Calculated properties

MgRh$_{2}$Ir in Imm2 by r2SCAN -> net moment 0.00 μB per atom
Y3Fe2Si3 in Cmcm by r2SCAN -> volume 18.9 Å³ per atom
HfN in P6$_{3}$/mmc by r2SCAN -> bulk modulus 274 GPa [experiment: HfN (rock salt, Fm-3m): bulk modulus = 306 GPa (from single-crystal elastic constants)]
MnPt11Ge24 in P2/m by PBEsol -> shear modulus 57 GPa, Young's modulus 149 GPa
KNaGa$_{2}$O$_{4}$ in I$\bar{4}$ by r2SCAN -> energy of formation -2.02 eV per atom
Ga2Si2O7 in C2/c by G0W0 from r2SCAN -> calculated band gap by G0W0 7.37 eV
Nb$_{4}$GaGeC$_{2}$ (10$\bar{1}$1) in P$\bar{6}$m2 by r2SCAN -> surface energy 2.20 J/m²
Bi$_{16}$Sc$_{15}$AsO$_{48}$ in R3 by r2SCANh -> net moment 0.00 μB per atom
MoRu$_{3}$ in P6$_{3}$/mmc, dilute-limit Fe incorporation by r2SCAN -> heat of solution of Fe 0.33 eV, heat of solution of Fe at saturation 0.33 eV, change of volume by one atom of Fe -1.0 Å³
LiNiCoO$_{4}$ in Imma by r2SCAN -> density 4.99 g/cm³, energy above competing phases -22 meV/atom, cohesive energy 4.67 eV/atom
Ca$_{2}$Ni$_{3}$Ge$_{2}$ in Pmma by r2SCAN -> net moment 0.00 μB per atom
Ba3PdBi2 in Pnma by r2SCAN+rVV10 -> shear modulus 17 GPa, Young's modulus 42 GPa